Calculated properties

Task: estimate the RPBE result for the (100) surface of LaCu2Ge2 in I4/mmm (remark: on (100), next to Cu, Ge and La).
Answer: activation barrier Ea for dissociating gaseous N2 on the surface, calculated with the RPBE functional 1.23 eV, dissociation barrier of adsorbed N2 (RPBE) 1.51 eV, RPBE energy of the N2 dissociation transition state relative to the gas-phase molecule and clean surface 1.23 eV and final-state energy EFS for N2 dissociation (adjacent fragments, RPBE) 0.45 eV

Q: What does RPBE give for the (310) face of Fe4Pt in I4/m (remark: on (310), next to Fe)?
A: The activation barrier Ea for dissociating gaseous N2 on the surface, calculated with the RPBE functional is 0.97 eV, the dissociation barrier of adsorbed N2 (RPBE) is 1.26 eV, the RPBE energy of the N2 dissociation transition state relative to the gas-phase molecule and clean surface is 0.967 eV and the final-state energy EFS for N2 dissociation (adjacent fragments, RPBE) is -1.10 eV.

Q: What does RPBE give for the (105) face of Sb4SeY5 in Immm (remark: on (105), next to Sb and Y)?
A: The activation barrier Ea for dissociating gaseous N2 on the surface, calculated with the RPBE functional is 2.90 eV and the final-state energy EFS for N2 dissociation (adjacent fragments, RPBE) is 0.91 eV.

Q: What does RPBE give for the (110) surface of TiMn3 in Cm (remark: on the Ti2Mn side of (110), nearest to Mn)?
A: The activation barrier Ea for dissociating gaseous N2 on the surface, calculated with the RPBE functional is 0.07 eV.

Task: estimate the RPBE result for the (010) surface of K2MnAs2 in Ibam (remark: on (010), next to As, K and Mn).
Answer: activation barrier Ea for dissociating gaseous N2 on the surface, calculated with the RPBE functional 3.49 eV and final-state energy EFS for N2 dissociation (adjacent fragments, RPBE) 1.52 eV

Q: What does RPBE give for the (001) surface of ThScGe4 in Amm2 (remark: on the Sc side of (001), next to Ge and Sc)?
A: The activation barrier Ea for dissociating gaseous N2 on the surface, calculated with the RPBE functional is 1.43 eV, the dissociation barrier of adsorbed N2 (RPBE) is 1.79 eV, the RPBE energy of the N2 dissociation transition state relative to the gas-phase molecule and clean surface is 1.427 eV and the final-state energy EFS for N2 dissociation (adjacent fragments, RPBE) is -0.40 eV.

Task: estimate the RPBE result for the (101) surface of Mn3CoP4 in Pm (remark: on the second side of (101), next to Mn and P).
Answer: activation barrier Ea for dissociating gaseous N2 on the surface, calculated with the RPBE functional 2.32 eV, final-state energy EFS for N2 dissociation (adjacent fragments, RPBE) 1.81 eV and RPBE energy of the N2 dissociation transition state relative to the gas-phase molecule and clean surface 2.321 eV

Q: What does RPBE give for the (101) face of Ca3CuPd2 in Pnma (remark: on (101), next to Ca, Cu and Pd)?
A: The activation barrier Ea for dissociating gaseous N2 on the surface, calculated with the RPBE functional is 1.93 eV, the final-state energy EFS for N2 dissociation (adjacent fragments, RPBE) is 0.84 eV and the RPBE energy of the N2 dissociation transition state relative to the gas-phase molecule and clean surface is 1.934 eV.

Q: What does RPBE give for the (111) surface of GdCo2Ni2B in Cmm2 (remark: on the Gd side of (111), next to Co and Gd)?
A: The activation barrier Ea for dissociating gaseous N2 on the surface, calculated with the RPBE functional is 0.78 eV.

Task: estimate the RPBE result for the (001) face of GaGeMn in P4/nmm (remark: on (001), next to Ga and Ge).
Answer: activation barrier Ea for dissociating gaseous N2 on the surface, calculated with the RPBE functional 4.03 eV and RPBE energy of the N2 dissociation transition state relative to the gas-phase molecule and clean surface 4.03 eV

Task: estimate the RPBE result for the (101) surface of Hf3TiN2 in Pm (remark: on the Ti side of (101), with the saddle 1.07 eV below the gas).
Answer: activation barrier Ea for dissociating gaseous N2 on the surface, calculated with the RPBE functional 0.00 eV

Q: What does RPBE give for the (110) face of AlFeSi in I4mm (remark: on (110), next to Al, Fe and Si)?
A: The activation barrier Ea for dissociating gaseous N2 on the surface, calculated with the RPBE functional is 1.74 eV, the final-state energy EFS for N2 dissociation (adjacent fragments, RPBE) is 0.63 eV and the RPBE energy of the N2 dissociation transition state relative to the gas-phase molecule and clean surface is 1.741 eV.

Task: estimate the RPBE result for the (10-10) face of AuBa6Pt in P-31c (remark: on (10−10), next to Ba).
Answer: activation barrier Ea for dissociating gaseous N2 on the surface, calculated with the RPBE functional 0.61 eV, dissociation barrier of adsorbed N2 (RPBE) 1.74 eV, RPBE energy of the N2 dissociation transition state relative to the gas-phase molecule and clean surface 0.61 eV and final-state energy EFS for N2 dissociation (adjacent fragments, RPBE) -0.73 eV

Q: What does RPBE give for the (010) surface of Th2Ir5B4 in Fmmm (remark: on the Th2Ir side of (010))?
A: The activation barrier Ea for dissociating gaseous N2 on the surface, calculated with the RPBE functional is 0.00 eV.

Task: estimate the RPBE result for the (11-20) face of Co4Ti3Zn in R-3m (remark: on (11−20)).
Answer: activation barrier Ea for dissociating gaseous N2 on the surface, calculated with the RPBE functional 0.00 eV

Task: estimate the RPBE result for the (0001) face of Ti4CH3 in R-3m (remark: on the Ti side of (0001), nearest to Ti).
Answer: activation barrier Ea for dissociating gaseous N2 on the surface, calculated with the RPBE functional 0.02 eV

Task: estimate the RPBE result for the (130) face of Cu2Ge3Hf3 in Cmcm (remark: on (130), with the saddle 0.53 eV below the gas).
Answer: activation barrier Ea for dissociating gaseous N2 on the surface, calculated with the RPBE functional 0.00 eV

Q: What does RPBE give for the (210) face of GeNiTa in Pnma (remark: on (210), next to Ni and Ta)?
A: The activation barrier Ea for dissociating gaseous N2 on the surface, calculated with the RPBE functional is 1.65 eV.

Task: estimate the RPBE result for the (10-11) surface of HfZrN in P3m1 (remark: on the ZrN side of (10−11)).
Answer: activation barrier Ea for dissociating gaseous N2 on the surface, calculated with the RPBE functional 0.00 eV

Q: What does RPBE give for the (110) surface of Mn3Fe in Pmmm (remark: on (110), next to Mn)?
A: The activation barrier Ea for dissociating gaseous N2 on the surface, calculated with the RPBE functional is 0.43 eV.

Q: What does the study of a molecule's splitting in DFT (RPBE, on a path from the gas that only a learned potential relaxed) give for the (010) face of Ge5Ti6 in Ibam (remark: on (010))?
A: The activation barrier Ea for dissociating gaseous N2 on the surface, calculated with the RPBE functional is 0.00 eV.

Task: estimate the RPBE result for the (11-20) surface of CePd2In in P63/mmc (remark: on (11−20), next to Ce and Pd).
Answer: activation barrier Ea for dissociating gaseous N2 on the surface, calculated with the RPBE functional 1.33 eV, dissociation barrier of adsorbed N2 (RPBE) 1.42 eV and RPBE energy of the N2 dissociation transition state relative to the gas-phase molecule and clean surface 1.332 eV

Q: What does RPBE give for the (0001) face of Co4MgTi3 in R-3m (remark: on the Co side of (0001), with the saddle 0.36 eV below the gas)?
A: The activation barrier Ea for dissociating gaseous N2 on the surface, calculated with the RPBE functional is 0.00 eV.

Task: estimate the RPBE result for the (010) face of BHf3N2 in Cmcm (remark: on (010), next to Hf and N).
Answer: activation barrier Ea for dissociating gaseous N2 on the surface, calculated with the RPBE functional 3.33 eV, dissociation barrier of adsorbed N2 (RPBE) 3.53 eV, RPBE energy of the N2 dissociation transition state relative to the gas-phase molecule and clean surface 3.33 eV and final-state energy EFS for N2 dissociation (adjacent fragments, RPBE) 3.26 eV

Q: What does RPBE give for the (111) face of Co7Pt in Fm-3m (remark: on the Co side of (111), next to Co)?
A: The activation barrier Ea for dissociating gaseous N2 on the surface, calculated with the RPBE functional is 1.66 eV, the dissociation barrier of adsorbed N2 (RPBE) is 1.89 eV, the RPBE energy of the N2 dissociation transition state relative to the gas-phase molecule and clean surface is 1.664 eV and the final-state energy EFS for N2 dissociation (adjacent fragments, RPBE) is 1.14 eV.

Q: What does RPBE give for the (100) surface of B19 WIr in Pmma (remark: on (100), next to Ir and W)?
A: The activation barrier Ea for dissociating gaseous N2 on the surface, calculated with the RPBE functional is 0.81 eV, the dissociation barrier of adsorbed N2 (RPBE) is 1.22 eV, the RPBE energy of the N2 dissociation transition state relative to the gas-phase molecule and clean surface is 0.806 eV and the final-state energy EFS for N2 dissociation (adjacent fragments, RPBE) is -1.43 eV.

Task: estimate the RPBE result for the (011) face of Co2MgNi2Y in Imm2 (remark: on the second side of (011), next to Co and Y).
Answer: activation barrier Ea for dissociating gaseous N2 on the surface, calculated with the RPBE functional 0.04 eV

Task: estimate the RPBE result for the (001) face of B2GeMn5 in I4/mcm (remark: on (001), next to Mn).
Answer: activation barrier Ea for dissociating gaseous N2 on the surface, calculated with the RPBE functional 0.97 eV and RPBE energy of the N2 dissociation transition state relative to the gas-phase molecule and clean surface 0.97 eV

Task: estimate the RPBE result for the (111) face of ordered Mg0.5Zn0.5 in Pmma (remark: on (111), next to Mg and Zn).
Answer: activation barrier Ea for dissociating gaseous N2 on the surface, calculated with the RPBE functional 2.16 eV, final-state energy EFS for N2 dissociation (adjacent fragments, RPBE) -0.11 eV and RPBE energy of the N2 dissociation transition state relative to the gas-phase molecule and clean surface 2.16 eV

Q: What does RPBE give for the (01-12) face of Ca2Rh3Si in R-3m (remark: on (01−12), next to Ca and Rh)?
A: The activation barrier Ea for dissociating gaseous N2 on the surface, calculated with the RPBE functional is 1.92 eV, the dissociation barrier of adsorbed N2 (RPBE) is 2.62 eV, the RPBE energy of the N2 dissociation transition state relative to the gas-phase molecule and clean surface is 1.92 eV and the final-state energy EFS for N2 dissociation (adjacent fragments, RPBE) is 1.75 eV.